| Compound | Symmetry | Functional | Magnetic moment per atom [μ_B/atom] |
|---|---|---|---|
| ScSbTe3 | Pnma, No. 62 | HSE06+D3 | 0.00 |
| Cu6SnO3 | R-3 | r2SCAN | 0.00 |
| Mg3SnN | Pm-3m | r2SCAN | 0.00 |
| half-Heusler HfPtGe | - | r2SCAN | 0.00 |
| Ti4MoC5 | I4/m, No. 87 | PBEsol | 0.00 |
| WRe2Te4 | P-1, No. 2 | r2SCAN+rVV10 | 0.00 |
| NaLiPbSnBi6 | P3m1 | r2SCAN+rVV10 | 0.00 |
| CaMn4O5 | I4/m | r2SCAN+U | 0.00 |